Simulation summary

crystal & symmetry & functional & compression modulus [GPa] \\
\hline
ScFe3Rh4 & P4/mmm & r2SCAN & 192 \\
potassium sodium chromium oxide K2NaCrO4 & I-4 & r2SCAN+U & 41 \\
gallium aluminum antimonide Ga2AlSb3 & I-4m2 & r2SCAN+rVV10 & 56 \\
CuFeAlS4 & P4122 & r2SCAN & 96 \\